tetragonal Al2CuSe4 (I-42m)
functional: DFT-PBEsol
density of states within about 0.4 eV of the Fermi level: 0.472 states/eV per atom